| compound | space group | system | functional | result |
|---|---|---|---|---|
| Mn3Co | Pm-3m | on the lattice of Mn3Ir | r2SCAN | net magnetic moment μ 3.44 μB/atom |
| tetragonal Hf2Ge | I4/mcm | -2% biaxial strain in the (001) plane | LDA | electronic density of states near the Fermi level (within about 0.2 eV) 0.461 states/eV per atom |